| Formula | Case | Method | Remark | Quadrupole coupling C_Q of ¹⁷O [MHz] |
|---|---|---|---|---|
| a-InGaZnO<sub>4</sub> cooled at a rate of 270 × 10¹² K/s | O atom (bonded to 2 Ga and 2 Zn; 3.85 Å from the defect) at interstitial H (charge +1; as a hydroxyl; nearest metals Ga at 2.3 Å, Zn at 2.5 Å, Zn at 2.6 Å, Ga at 2.6 Å and Zn at 2.8 Å) | LAK on r2SCAN geometries | such values missed their lab check; a learned potential made the glass; includes a lasting rearrangement of the glass | -1.88 |